hydroxylated β-Ga2O3(010), with 5.8 terminal OH and 5.8 bridging OH per nm², reaction OH* + EtOH → OEt* + H2O (surface group's replacement), 1.37 nm² cell / r2SCAN+rVV10 / bond distance of the new Ga-O bond in the product state: 1.86 Å
binding of NO3⁻ to [Ru(NO3)(H2O)5]⁺ in water to form [Ru(NO3)2(H2O)4] and H2O, ligand, in any protonation state: nitrate / ωB97M-V/SMD//B3LYP-D4 with no outer waters (remark: this method missed its lab check; the method's mean absolute error on like measurements is 9.3 log units) / decadic logarithm of the complexation constant at 25 °C: 1.2 / standard Gibbs energy of reaction (Δ_rG°) at 25 °C: -6.8 kJ mol⁻¹